{"formula": "Si", "case": "sulfur-antimony pair (S_{Si}–Sb_{Si}), charge 0, spin 1/2, about C3v symmetry, nucleus: Sb with 3 Si at 2.54 Å, part of the defect, 3.87 Å from the atom with the most spin", "xc": "r2SCAN on HSE06 geometries", "remark": "the cell is far too small for this state; rough, as it's sensitive to the k-mesh; the isotropic part lacks core polarization; in a test radical the isotropic part was over 25% off the all-electron value", "isotropic ¹²¹Sb hyperfine coupling constant [MHz]": 294, "anisotropic ¹²¹Sb hyperfine constant b (A∥ = a + 2b) [MHz]": 1.92}